When Se in P3121 (at 4.5 GPa) is calculated with PBE, the enthalpy relative to the C2/m phase is -78.92 meV/atom.